{"formula": "DyMn2GeSi", "sg": "I4mm", "xc": "SevenNet-0 (machine-learned potential)", "atomic volume [Å3/atom]": 16.2}
{"formula": "Al2CuISe3", "sg": "Cm", "xc": "SevenNet-0 (machine-learned potential)", "atomic volume [Å3/atom]": 25.9}
{"formula": "FrPbF3 (francium lead fluoride)", "sg": "R3c", "xc": "HSE", "atomic volume [Å3/atom]": 23.4}
{"formula": "TiSi2O6", "sg": "P-31m", "xc": "DFT-LDA", "atomic volume [Å3/atom]": 8.4}
{"formula": "SrSnSe2 (strontium tin selenide)", "sg": "Cm", "xc": "GGA-PBEsol", "atomic volume [Å3/atom]": 28.6}
{"formula": "TiCu2 intermetallic", "sg": "P6/mmm", "xc": "MS2", "atomic volume [Å3/atom]": 12.8}
{"formula": "CdMgSSe", "sg": "P3m1", "case": "(0001) plane strained biaxially by +3%", "xc": "AM05", "atomic volume [Å3/atom]": 26.5}
{"formula": "AuB (gold boride)", "sg": "P-3m1", "xc": "r²SCAN", "atomic volume [Å3/atom]": 13.0}
{"formula": "Mg6Pd2Cu", "sg": "P-3m1", "xc": "HISS", "atomic volume [Å3/atom]": 17.7}
{"formula": "Fe2P-type GePd2", "xc": "GGA-PBEsol", "atomic volume [Å3/atom]": 14.7}
{"formula": "CsAgO2 (cesium silver oxide)", "sg": "C2/c", "xc": "AM05", "atomic volume [Å3/atom]": 24.7}
{"formula": "FrAg3S2 (francium silver sulfide)", "sg": "C2/m", "xc": "BEEF-vdW", "atomic volume [Å3/atom]": 35.1}